{"compound": "monoclinic praseodymium cobalt carbide PrCoC2(010) surface", "space_group": "Cc, monoclinic", "method": "r²SCAN", "remark": "on (010), with the saddle 0.38 eV below the gas", "DFT-r2SCAN reaction barrier for NH3 dissociation starting from the free molecule and clean surface [eV]": 0.00}